hexagonal titanium silicon carbide in P63/mmc, #194, vacancy-mediated migration of Mo, replacing silicon, with a silicon-site vacancy as its partner
functional: PBEsol on r2SCAN geometries
remark: the same calculation in r2SCAN missed its lab check
Ea for diffusion at constant cv: 0.86 eV

monoclinic zirconia, Y_Zr–V_O, charge +1, on the O site with 3 Zr at 2.05 to 2.16 Å, atom: Y with 6 O at 2.16 to 2.31 Å, part of the defect
functional: r2SCAN ΔSCF
remark: such values missed their lab check, which had only other elements
Y 3d core-level shift with respect to Y_Zr in the -1 charge state: 0.80 eV
initial-state component of the Y 3d XPS chemical shift, referenced to yttrium substituting for zirconium in the -1 charge state: 0.85 eV
final-state contribution to the Y 3d core-level shift relative to Y on the Zr site in charge state -1: -0.05 eV

amorphous In-Ga oxide (In:Ga = 1:5), O atom (bonded to 1 In and 2 Ga; 3.25 Å from the defect) at an O vacancy holding one H (charge -1; as H on metal; the missing O was bonded to 1 In and 2 Ga; nearest metals Ga at 1.8 Å, In at 2.1 Å, Ga at 2.1 Å, Ga at 3.4 Å and Ga at 3.6 Å)
functional: HSE06 on r2SCAN geometries
remark: such values missed their lab check; a learned potential made the glass; metals trap two of the electrons, and in HSE06 such forms are almost never as stable as charge +1
¹⁷O quadrupolar coupling constant C_Q: 4.73 MHz

bare rutile SnO2(110), ordered monolayer of the carboxylic acid C12H22O2 (R-COOH → RCOO* + H*, R = undec-10-enyl, H* on a surface anion)
functional: BEEF-vdW on rev-vdW-DF2 geometries
remark: not checked against measurements; sensitive to the slab's thickness; a small difference, which magnifies errors; at one density or more, not every molecule is bonded to the surface; at one density or more, protons moved, so the layer isn't quite the equation's product
differential reaction energy per molecule from 3.11 to 4.66 molecules/nm² (negative = favorable): -0.9 eV

step CH3CH2OH* → CH3CH2O* + H* on DMPD-precovered Ru(0001) (1.3 DMPD/nm²), 1.59 nm² cell, dmpd: 2,4-dimethylpentadienyl
functional: optB88-vdW//rev-vdW-DF2
remark: the same calculation in rev-vdW-DF2 missed its lab check on clean surfaces' barriers; any barrier to entering the layer is left out
apparent activation energy relative to the gas-phase reactant: -0.11 eV

monoclinic hafnium oxide in P21/c, #14, N_O–Sc_Hf, charge +1, spin 1/2, on the O site with 3 Hf at a mean 2.08 Å, about C1 symmetry, nucleus: Hf with 7 O at 2.03 to 2.25 Å, 3.09 Å from the atom with the most spin
functional: DD-PBE0 on HSE06 geometries
Voronoi spin population of the atom: 0.010 electrons

amorphous In-Zn-O with In:Zn = 1:1, O atom (bonded to 2 In and 2 Zn; 2.70 Å from the defect) (the higher in coupling of 2 such) at an O vacancy with one H 4.6 Å away (charge -1; as H on metal; the missing O was bonded to 3 In and 1 Zn; the metals nearest to the vacant site are In at 1.7 Å, In at 2.3 Å, In at 2.5 Å, In at 2.5 Å and Zn at 3.5 Å)
functional: HSE06 on r2SCAN geometries
remark: such values missed their lab check; a learned potential made the glass; it may ionize in a larger cell; metals trap two of the electrons, and in HSE06 such forms are almost never as stable as charge +1
¹⁷O quadrupolar coupling constant C_Q: -1.85 MHz

cubic rhodium in Fm-3m, #225, cleavage through a sheet of Zn on Rh sites in the (111) plane, Γ_Zn = 4.0 nm⁻² (1 per 4 primitive 2D cells), cell charge q = 0, cleaved between atomic planes spaced by 2.19 Å
functional: r2SCAN meta-GGA
remark: not checked against measurements; r2SCAN probably overstates the clean faces' magnetism
rigid ΔW_sep per Zn atom (doped minus pure crystal): -0.34 eV
σ_max of the rigid traction–separation curve: 32.7 GPa
relative change in peak traction with respect to the pure crystal: -5.4 %